Calculations on Tl2Mn(SeO4)2·6H2O (space group P21/c) with r²SCAN+U yield a nearest neighbours (H–O) of 0.98 Å, a nearest neighbours (Se–O) of 1.64 Å, a nearest neighbours (Mn–O) of 2.14 Å and a nearest neighbours (Tl–O) of 2.78 Å.